| compound | symmetry | system | functional | remark | smallest-magnitude principal value of the ¹³C hyperfine tensor [MHz] | intermediate-magnitude principal value of the ¹³C hyperfine tensor [MHz] | ¹³C hyperfine principal value Azz (largest in magnitude) [MHz] | core contribution to A_iso(¹³C) [MHz] |
|---|---|---|---|---|---|---|---|---|
| 4H-silicon carbide | - | Cl–Ga defect pair (Cl(C)–Ga(Si)), 4H polytype, charge -1, spin 1/2, on the hexagonal site of C and the hexagonal site of Si, about C1 symmetry, nucleus: C with 4 Si at 1.83 to 1.89 Å, 1.83 Å from the atom with the most spin | HSE06 | - | 19.5 | 19.7 | 28.2 | -1.56 |
| C | Fd-3m | Pt on C's site, charge -2, spin 1, about C3v symmetry, nucleus: C with 4 C at 1.51 to 1.56 Å, 3.86 Å from the atom with the most spin, mean of 3 alike | HSE06 | the ground state is unsure | 6.80 | 6.86 | 8.81 | -0.45 |